RuAl (space group Pm3̄m), in compression along [100], other stresses relaxed / RPBE (remark: past the first instability in r2SCAN) / true compressive stress at 28% compression 133.1 GPa / true compressive stress at 30% compression 155.3 GPa